r2SCAN predicts that tetragonal Zr2PtGa2 (P4/mbm) has an optical dielectric constant (real part, 633 nm) of 9.5 and an ε_2 at 633 nm of 20.